First-principles data

1. clean a-HfO2 slab, Cl atom (bonded to Hf of the surface) of reacted SiMe3Cl (split into C3H9Si (on O) and Cl (on Hf)), adsorbed at an areal density of 0.84/nm²: PBEsol ΔSCF on r2SCAN+rVV10 geometries (remark: not checked against measurements; one small patch, and a learned potential made the glass; other products may be lower) Cl 2p3/2 core-electron binding energy (CEBE) shift referenced to Cl attached to Si in an isolated Si(CH3)3Cl molecule -1.70 eV